When Cr1 Fe1 W1 (Imma, no. 74) is calculated with PET-OMat-S (machine-learned potential), the atomic volume is 12.6 Å³/atom.